{"formula": "InBi2S4I", "sg": "C2/m, no. 12", "case": "arsenic replacing sulfur (next to 1 Bi and 2 In), 1/24 substitution", "xc": "HSE06", "theoretical maximum gap around the Fermi energy [eV]": 1.010, "theoretical electronic gap between occupied and empty levels [eV]": 0.668, "total spin magnetic moment of the cell [μB]": 1, "maximum site-projected spin moment [μB]": 0.297}
{"formula": "Cd3Hg5Te8", "sg": "Cm", "case": "Bi substituting for Te (site 6 of 8), 1 in 16", "xc": "HSE06", "remark": "doubtful: it includes the strain energy of another functional's geometry", "substitution energy E_sub [eV]": 1.67}
{"formula": "NiCo2W", "sg": "I4/mmm, no. 139", "xc": "LDA", "mean atomic volume [A^3/atom]": 11.1}
{"formula": "ordered In0.5Al0.5S", "sg": "Ima2, no. 46", "xc": "PBEsol", "bulk modulus K [GPa]": 35}
{"formula": "Pt2RhRu5", "sg": "P3m1, no. 156", "case": "(11-20)-oriented surface, film thickness 5.4 Å", "xc": "PET-OMAD-S (machine-learned potential)", "specific surface energy [J/m^2]": 3.07}
{"formula": "güggenite (Cu2MgO3)", "case": "sodium replacing copper, 12.5% Na-doped", "xc": "LDA", "mean density of states in a window of roughly ±0.4 eV centred on EF [states/eV per atom]": 0.359}
{"formula": "FrRbCu2Te2", "sg": "Cm", "case": "Mn substituting for Cu (site 1 of 2), 1 in 12", "xc": "HSE06", "substitution energy E_sub [eV]": 0.79}
{"formula": "MoZrSeTe3", "sg": "P3m1, no. 156", "case": "neutral molybdenum-on-zirconium antisite, 24-atom supercell, referenced to the pure elements", "xc": "r2SCAN+rVV10", "E_form [eV]": 2.57}
{"formula": "Cr5Ge3C", "sg": "P6_3/mcm, no. 193", "case": "cobalt replacing chromium (8-fold site), 1/20 substitution", "xc": "PBEsol", "a-axis lattice constant [Å]": 6.981, "lattice constant c [Å]": 4.929, "mean distance between the dopant and its 8 nearest neighbours [Å]": 2.443, "relative change in mean atomic volume [%]": -0.202}
{"formula": "Mo4Ti", "sg": "R-3m, no. 166", "case": "(0001)-oriented surface, film thickness 9.1 Å", "xc": "PBEsol", "vacuum work function [eV]": 4.01}
{"formula": "NiIr3B3", "sg": "R-3, no. 148", "case": "neutral nickel-on-iridium antisite, 28-atom supercell, referenced to the pure elements", "xc": "PET-OMat-S (machine-learned potential)", "E_form [eV]": 0.12}
{"formula": "Ir2Ba2BGe2", "sg": "C2/m, no. 12", "xc": "PBEsol", "mean density of states in a window of roughly ±0.4 eV centred on EF [states/eV per atom]": 0.389}
{"formula": "ordered In0.75Al0.25Sb", "sg": "P3m1, no. 156", "case": "(11-20)-oriented surface, film thickness 9.1 Å", "xc": "MS-B86bl", "theoretical band-gap energy [eV]": 1.17}
{"formula": "BaAl2S4 (barium aluminum sulfide)", "case": "(100)-oriented slab, slab thickness of about 8 Å, indexed in the ordered cell, S atoms nearest the surface replaced with Te", "xc": "optB88-vdW", "ionization energy [eV]": 5.84}
{"formula": "Cu2Pt", "case": "(001)-oriented slab, thickness ≈ 11 Å, Fe substituted for the outermost Cu", "xc": "HSEsol", "vacuum work function [eV]": 4.87}
{"formula": "PdTi2Si2", "sg": "P4/mbm, no. 127", "case": "neutral titanium vacancy, 30-atom supercell, referenced to the pure elements", "xc": "r2SCAN", "E_form [eV]": 2.70}
{"formula": "PdRuSc2", "sg": "P4/mmm, no. 123", "case": "niobium replacing scandium, 1/16 substitution", "xc": "HSE06", "mean density of states in a window of roughly ±0.4 eV centred on EF [states/eV per atom]": 0.302}
{"formula": "SnZrO4", "sg": "C2/c, no. 15", "case": "(001)-oriented surface, film thickness 5.7 Å", "xc": "HSE06", "ionization energy [eV]": 6.56}
{"formula": "BiMnO3", "sg": "Pnma", "case": "(001) surface, 8.1 Å film", "xc": "PBEsol+DMFT", "highest long-lived on-site d-electron moment in the paramagnetic (PM) phase [μB]": 3.899, "instantaneous d-shell moment (maximum over sites) [μB]": 3.984}
{"formula": "ThSb (thorium monoantimonide)", "case": "(110)-oriented slab, thickness ≈ 11 Å, Gd substituted for the outermost Th", "xc": "HISS", "mean density of states in a window of roughly ±0.2 eV centred on EF [states/eV per atom]": 0.415, "electron spin polarization in an energy window around EF [%]": 24.88, "maximum site-projected spin moment [μB]": 7.213}
{"formula": "Zn7NiY2", "sg": "P-4m2, no. 115", "case": "neutral zinc vacancy (site 5 of 5), 30-atom supercell, referenced to the pure elements", "xc": "optB86b-vdW", "remark": "doubtful: it includes the strain energy of another functional's geometry", "E_form [eV]": 0.68}
{"formula": "Al6C3N2", "sg": "R-3m", "case": "B substituting for C (4-fold site), 1 in 12", "xc": "PBEsol+D3(BJ)", "remark": "doubtful: it includes the strain energy of another functional's geometry", "substitution energy E_sub [eV]": 2.23}
{"formula": "FeVMg6O8", "sg": "P4/mmm, no. 123", "case": "neutral oxygen vacancy (next to 2 Fe and 4 Mg), supercell of 32 atoms", "xc": "PBEsol+DMFT", "highest long-lived on-site d-electron moment in the paramagnetic (PM) phase [μB]": 3.849, "instantaneous d-shell moment (maximum over sites) [μB]": 3.875}
{"formula": "Ti3Ni4Ge2SnSi", "sg": "Imm2, no. 44", "xc": "r2SCAN", "E_form [eV per atom]": -0.56}
{"formula": "MoW2TaP4", "sg": "P3m1, no. 156", "case": "bismuth replacing tungsten (site 1 of 2), 1/8 substitution", "xc": "BEEF-vdW", "remark": "doubtful: it includes the strain energy of another functional's geometry", "substitution energy E_sub [eV]": 5.07}
{"formula": "Al6CuAgNi2", "sg": "P3m1, no. 156", "xc": "vdW-DF-cx", "remark": "doubtful: it includes the strain energy of another functional's geometry", "E_form [eV per atom]": -0.35}
{"formula": "YGa3Al2", "sg": "P-3m1", "case": "neutral Y vacancy, 36-atom cell, from the pure elements", "xc": "r2SCAN-L", "remark": "doubtful: it includes the strain energy of another functional's geometry", "E_form [eV]": 3.33}
{"formula": "A15 AuTa3", "sg": "Pm-3n, no. 223", "case": "vanadium replacing tantalum, 1/24 substitution", "xc": "HSE06", "mean density of states in a window of roughly ±0.4 eV centred on EF [states/eV per atom]": 0.799, "electron spin polarization in an energy window around EF [%]": 5.61, "total spin magnetic moment of the cell [μB]": 6.186, "maximum site-projected spin moment [μB]": 1.898}
{"formula": "RhNi2Te6", "sg": "P-31m", "case": "(11-20) surface, 13.4 Å film", "xc": "r2SCAN+rVV10", "mean density of states in a window of roughly ±0.2 eV centred on EF [states/eV per atom]": 0.483}
{"formula": "Ga3InP3Sb", "sg": "P3m1, no. 156", "case": "(11-20)-oriented surface, film thickness 6.0 Å", "xc": "HSE06", "ionization energy [eV]": 5.55}
{"formula": "ordered Cd0.25Hg0.75Se", "sg": "P-43m, no. 215", "xc": "PET-MAD-S 1.6 (machine-learned potential)", "mean atomic volume [A^3/atom]": 29.6}
{"formula": "Fe4HfGe6", "sg": "I-42m, no. 121", "case": "(001)-oriented surface, film thickness 13.0 Å", "xc": "r2SCAN", "vacuum work function [eV]": 5.15}